| Compound | Symmetry | Method | Calculated least direct gap [eV] |
|---|---|---|---|
| monoclinic Al4CO4 | No. 9 | HSE06 | 5.07 |